Task: estimate the DFT (r2SCAN) result for cubic perovskite BaRuO3 in Pm-3m.
Answer: calculated band gap 0.00 eV

Q: What does DFT-PBE give for BaCeO2F2 in R3m (ε_biax = +0.5% in the (10-10) plane)?
A: The calculated band gap is 1.85 eV.

Task: estimate the DFT (r2SCAN) result for cadmium telluride (-0.8% uniaxial deformation along [001]).
Answer: calculated band gap 1.15 eV
As measured, unstrained CdTe (zinc blende, F-43m) has a band gap of 1.5 eV.

Task: estimate the HSE06@PBE result for Ga3AlP2As2 in Pm (+1.6% biaxial strain in the (001) plane).
Answer: calculated band gap 1.67 eV

Task: estimate the DFT-PBEsol result for NiHgAsBr in P3m1.
Answer: calculated band gap 0.00 eV

Q: What does AM05 give for CuInO2 in P3m1 (+3% uniaxial strain along [0001])?
A: The calculated band gap is 0.00 eV.

Task: estimate the HSE06@PBE result for pyrochlore cadmium pyrotantalate.
Answer: calculated band gap 3.64 eV
In experiments on it, the band gap is 3.35 eV.

Q: What does GW (G₀W₀@LDA) give for tungsten disulfide in P6_3/mmc (ε_biax = +0.8% in the (0001) plane)?
A: The calculated band gap is 1.35 eV.
Experimentally, unstrained WS2 (2H, P63/mmc) has a band gap of 1.35 eV (single crystal, 300 K, indirect, optical absorption).

Task: estimate the HSEsol result for AsGa2AlN4 in Pm (remark: doubtful: the step to a band edge, which was taken from another method's bands, may not hold here).
Answer: calculated band gap 0.57 eV

Task: estimate the DFT-PBE result for Sr2BiTaO6 in Amm2.
Answer: calculated band gap 1.28 eV

Q: What does HSE03 give for WSnS4 in P-6m2?
A: The calculated band gap is 0.38 eV.

Task: estimate the DFT-PBE result for Pb5S3Te2 in R-3m (+0.8% biaxial strain in the (0001) plane).
Answer: calculated band gap 0.62 eV